First-principles data

Task: estimate the AM05 result for Tc2PdPtO8 (No. 2) (remark: doubtful: it includes the strain energy of another functional's geometry).
Answer: energy of mixing from TcPdO4 and TcPtO4 in the P21/c structure -2.597 meV/atom